{"formula": "As1 In2 P1(112̄0)", "sg": "R3m", "case": "thickness t = 8.6 Å", "xc": "PBE+D3(BJ)", "EA [eV]": 4.08}